Compound	Symmetry	Case	Theory	Result
O4 Sn1 Ti1	Cmm2	-	r2SCAN	atomic volume 11.3 Å³ per atom
indium(I) sulfide	P-3m1	(0001) face	r2SCAN	work function φ 3.73 eV